DFT results

1. amorphous gallium zinc oxide with an atomic Ga:Zn ratio of 1:2, Zn atom (bonded to 3 O and 1 H; to 4 O without the defect; 1.67 Å from the defect) at interstitial H (charge -1; as H on metal; nearest metals Zn at 1.6 Å, Zn at 1.7 Å, Ga at 2.7 Å, Zn at 3.0 Å and Ga at 3.5 Å): HSE06 on r²SCAN geometries (remark: such values missed their lab check; a learned potential made the glass; usually not the lowest form at this charge; includes a lasting rearrangement of the glass) quadrupole coupling C_Q of ⁶⁷Zn 17.3 MHz
2. amorphous gallium zinc oxide with an atomic Ga:Zn ratio of 2:1, Zn atom (bonded to 4 O; 3.03 Å from the defect) at an O vacancy (charge +2; the missing O was bonded to 3 Ga and 1 Zn; nearest metals Ga at 2.4 Å, Ga at 2.4 Å, Ga at 2.5 Å, Zn at 2.7 Å and Zn at 3.0 Å): HSE06 on r²SCAN geometries (remark: such values missed their lab check; a learned potential made the glass; includes a lasting rearrangement of the glass) quadrupole coupling C_Q of ⁶⁷Zn 19.9 MHz
3. amorphous InGaZnO4 of low density (5.53 g/cm³), Zn atom (bonded to 4 O; 3.42 Å from the defect) at an O vacancy with one H 4.3 Å away (charge +1; as H on metal; the missing O was bonded to 3 Ga and 1 Zn; the metals nearest to the vacant site are Ga at 2.1 Å, Zn at 2.2 Å, Ga at 2.4 Å, Ga at 2.5 Å and Ga at 3.1 Å): HSE06 on r²SCAN geometries (remark: such values missed their lab check; a learned potential made the glass; the structure isn't a minimum in HSE06) quadrupole coupling C_Q of ⁶⁷Zn -27.7 MHz
4. amorphous In-Zn oxide (In:Zn = 2:1), Zn atom (bonded to 4 O; 2.47 Å from the defect) (the lower in coupling of 2 such) at interstitial H (charge -1; as a hydroxyl; nearest metals Zn at 2.4 Å, Zn at 2.5 Å, Zn at 2.5 Å, Zn at 2.6 Å and In at 3.0 Å): LAK on r²SCAN geometries (remark: such values missed their lab check; a learned potential made the glass; it may ionize in a larger cell; metals trap two of the electrons, and in HSE06 such forms are almost never as stable as charge +1) quadrupole coupling C_Q of ⁶⁷Zn -10.4 MHz
5. amorphous indium zinc oxide with an atomic In:Zn ratio of 1:2, Zn atom (bonded to 4 O at 1.92 to 2.10 Å), sample 7, generated by quenching, no defect introduced: r²SCAN (remark: such values missed their lab check; a learned potential made the glass; the sign means little, as η is near 1) quadrupole coupling C_Q of ⁶⁷Zn -18.9 MHz, field-gradient asymmetry η 0.90
6. amorphous gallium zinc oxide with an atomic Ga:Zn ratio of 1:5, Zn atom (bonded to 5 O at 1.91 to 2.48 Å), sample 3, generated by quenching, no defect introduced: HSE06 on r²SCAN geometries (remark: such values missed their lab check; a learned potential made the glass; the sign means little, as η is near 1) quadrupole coupling C_Q of ⁶⁷Zn -23.2 MHz
7. amorphous In-Ga-Zn oxide (In:Ga:Zn = 2:1:3), Zn atom (bonded to 4 O; 3.00 Å from the defect) at interstitial H (charge -1; as H on metal; nearest metals Zn at 1.6 Å, Zn at 1.7 Å, Zn at 2.8 Å, Zn at 2.8 Å and Ga at 3.0 Å): HSE06 on r²SCAN geometries (remark: such values missed their lab check; a learned potential made the glass; usually not the lowest form at this charge) quadrupole coupling C_Q of ⁶⁷Zn -19.0 MHz
8. a-In–Ga–Zn–O with cation ratio In:Ga:Zn = 1:4:1, Zn atom (bonded to 4 O; 2.73 Å from the defect) at an O vacancy (charge +2; the missing O was bonded to 1 In, 2 Ga and 1 Zn; nearest metals In at 2.4 Å, Ga at 2.5 Å, Zn at 2.7 Å, Ga at 2.8 Å and Zn at 3.2 Å): LAK on r²SCAN geometries (remark: such values missed their lab check; a learned potential made the glass; includes a lasting rearrangement of the glass) quadrupole coupling C_Q of ⁶⁷Zn 39.7 MHz
9. amorphous gallium zinc oxide with an atomic Ga:Zn ratio of 1:1, Zn atom (bonded to 4 O; 3.65 Å from the defect) at an O vacancy holding one H (charge +1; as H on metal; the missing O was bonded to 1 Ga and 2 Zn; nearest metals Zn at 1.7 Å, Zn at 2.0 Å, Ga at 2.9 Å, Ga at 3.0 Å and Ga at 3.4 Å): r²SCAN (remark: such values missed their lab check; a learned potential made the glass) quadrupole coupling C_Q of ⁶⁷Zn 31.8 MHz, field-gradient asymmetry η 0.41
10. a-In–Ga–Zn–O with cation ratio In:Ga:Zn = 1:1:4, Zn atom (bonded to 4 O at 1.92 to 2.05 Å) (the higher in coupling of 2 such), sample 5, generated by quenching, no defect introduced: r²SCAN (remark: such values missed their lab check; a learned potential made the glass) quadrupole coupling C_Q of ⁶⁷Zn 13.7 MHz, field-gradient asymmetry η 0.38
11. amorphous In-Ga-Zn oxide (In:Ga:Zn = 1:3:2), Zn atom (bonded to 4 O at 1.98 to 2.18 Å), defect-free, quenched sample 8: HSE06 on r²SCAN geometries (remark: such values missed their lab check; a learned potential made the glass) quadrupole coupling C_Q of ⁶⁷Zn -14.7 MHz
12. amorphous indium zinc oxide with an atomic In:Zn ratio of 1:3, Zn atom (bonded to 4 O; 4.00 Å from the defect) at interstitial H (charge -1; as H on metal; nearest metals Zn at 1.6 Å, Zn at 2.4 Å, Zn at 2.4 Å, Zn at 2.7 Å and Zn at 3.2 Å): r²SCAN (remark: such values missed their lab check; a learned potential made the glass; usually not the lowest form at this charge; includes a lasting rearrangement of the glass; the sign means little, as η is near 1) quadrupole coupling C_Q of ⁶⁷Zn 11.8 MHz, field-gradient asymmetry η 0.91
13. amorphous indium zinc oxide with an atomic In:Zn ratio of 1:1, Zn atom (bonded to 4 O; 3.28 Å from the defect) at an O vacancy holding two H (charge +2; as one H on metal and a hydroxyl; the missing O was bonded to 3 In; nearest metals In at 1.9 Å, In at 2.3 Å, In at 2.7 Å, Zn at 3.3 Å and Zn at 3.4 Å): HSE06 on r²SCAN geometries (remark: such values missed their lab check; a learned potential made the glass; includes a lasting rearrangement of the glass) quadrupole coupling C_Q of ⁶⁷Zn 32.3 MHz
14. amorphous indium zinc oxide with an atomic In:Zn ratio of 1:5, Zn atom (bonded to 4 O at 1.95 to 2.04 Å), sample 4, generated by quenching, no defect introduced: r²SCAN (remark: such values missed their lab check; a learned potential made the glass) quadrupole coupling C_Q of ⁶⁷Zn 18.1 MHz, field-gradient asymmetry η 0.63
15. a-In–Ga–Zn–O with cation ratio In:Ga:Zn = 1:1:2, Zn atom (bonded to 4 O; 3.39 Å from the defect) at an O vacancy holding two H (charge +2; as one H on metal and a hydroxyl; the missing O was bonded to 1 In, 1 Ga and 2 Zn; nearest metals Zn at 2.0 Å, Zn at 2.0 Å, In at 2.2 Å, Ga at 2.4 Å and Zn at 3.4 Å): r²SCAN (remark: such values missed their lab check; a learned potential made the glass) quadrupole coupling C_Q of ⁶⁷Zn -24.7 MHz, field-gradient asymmetry η 0.38
16. amorphous gallium zinc oxide with an atomic Ga:Zn ratio of 5:1, Zn atom (bonded to 4 O at 1.90 to 2.09 Å), sample 6, generated by quenching, no defect introduced: HSE06 on r²SCAN geometries (remark: such values missed their lab check; a learned potential made the glass) quadrupole coupling C_Q of ⁶⁷Zn 19.0 MHz
17. a-In–Ga–Zn–O with cation ratio In:Ga:Zn = 4:1:1, Zn atom (bonded to 5 O; to 4 O without the defect; 2.70 Å from the defect) at interstitial H (charge -1; as a hydroxyl; nearest metals Zn at 2.4 Å, In at 2.5 Å, Zn at 2.7 Å, In at 2.8 Å and In at 3.0 Å): HSE06 on r²SCAN geometries (remark: such values missed their lab check; a learned potential made the glass; it may ionize in a larger cell; metals trap two of the electrons, and in HSE06 such forms are almost never as stable as charge +1) quadrupole coupling C_Q of ⁶⁷Zn 8.5 MHz
18. a-In–Ga–Zn–O with cation ratio In:Ga:Zn = 5:1:6, Zn atom (bonded to 4 O; to 5 O without the defect; 2.46 Å from the defect) at an O vacancy (charge +2; the missing O was bonded to 2 In and 2 Zn; nearest metals In at 2.2 Å, Zn at 2.5 Å, Zn at 2.5 Å, Zn at 2.9 Å and Zn at 3.2 Å): HSE06 on r²SCAN geometries (remark: such values missed their lab check; a learned potential made the glass; includes a lasting rearrangement of the glass) quadrupole coupling C_Q of ⁶⁷Zn 19.1 MHz
19. amorphous In-Ga-Zn oxide (In:Ga:Zn = 1:3:6), Zn atom (bonded to 4 O; 2.40 Å from the defect) at interstitial H (charge -1; as H on metal; nearest metals Zn at 1.7 Å, Zn at 1.8 Å, Zn at 1.9 Å, Zn at 2.4 Å and Ga at 3.1 Å): r²SCAN (remark: such values missed their lab check; a learned potential made the glass; usually not the lowest form at this charge; includes a lasting rearrangement of the glass) quadrupole coupling C_Q of ⁶⁷Zn 18.5 MHz, field-gradient asymmetry η 0.66
20. amorphous In-Ga-Zn oxide (In:Ga:Zn = 2:3:1), Zn atom (bonded to 4 O; 2.13 Å from the defect) at an O vacancy holding one H (charge +1; as H on metal; the missing O was bonded to 1 In, 2 Ga and 1 Zn; nearest metals Ga at 2.0 Å, Zn at 2.1 Å, In at 2.3 Å, Ga at 2.4 Å and Ga at 3.4 Å): r²SCAN (remark: such values missed their lab check; a learned potential made the glass; includes a lasting rearrangement of the glass) quadrupole coupling C_Q of ⁶⁷Zn 21.4 MHz, field-gradient asymmetry η 0.63